Computed values

Crystal; Method; Ir–I distance in the transition state, breaking bond [Å]; ν_imag of the transition state (magnitude, slab frozen) [cm⁻¹]; Transition-state net Bader charge of the adsorbate [e]; Zero-point vibrational energy correction to the forward reaction barrier [eV]
IrI3(a) → IrI2(a) + I(a) on IrAl(110)-Al/Ir; rev-vdW-DF2; 3.36; 23; -1.32; 0.00